DFT results

Calculations on the band of the O-H stretch of weakly hydrogen-bonded OH bonded to Si (the higher in wavenumber of 2 such; one mode per cell) at the reacting site before the step O-HfI3* + NH3 → O-HfI2(NH2)* + HI (earlier: HfI4 binds at O-H and loses I as HI) on hydroxylated (101) face of α-cristobalite SiO$_{2}$ with 4.9 OH nm⁻² present as single silanols (1.6 nm² per periodic cell) with r²SCAN+rVV10 yield an average length of the bonds undergoing the stretching vibration of 0.963 Å, a k$_{∥}$ (Cartesian, interatomic, along the bond) of 49.4 eV/Å² and a H···O hydrogen-bond length of 2.49 Å.
Calculations on the band of the Si-N stretch of NH2 bonded to Hf and Si (the higher in wavenumber of 2 such; one mode per cell) at the reacting site before the step N-HfCl2(NH2)* + NH3 → N-HfCl(NH2)2* + HCl (earlier: HfCl4 binds at N-H and loses Cl as HCl, then NH3 replaces the grafted group's Cl with NH2, releasing HCl) on β-phase Si$_{3}$N$_{4}$ (0001) surface with areal densities of 6.0 NH$_{2}$/nm² and 6.0 NH/nm² (1.5 nm² per periodic cell) with r²SCAN+rVV10 yield an average length of the bonds undergoing the stretching vibration of 1.736 Å, a k$_{∥}$ (Cartesian, interatomic, along the bond) of 19.4 eV/Å² and a share of the assigned vibration in the band of 71 %.
Calculations on the band of the antisymmetric C-H stretch of CH3 bonded to N (2 modes per cell) at the reacting site before the step NMe2* → NMe* + CH3* (earlier: NMe2 is adsorbed alone) on bare Ru(0001) surface (1.0 nm² per periodic cell) with r²SCAN+rVV10 yield an average length of the bonds undergoing the stretching vibration of 1.098 Å and a k$_{∥}$ (Cartesian, interatomic, along the bond) of 28.5 eV/Å².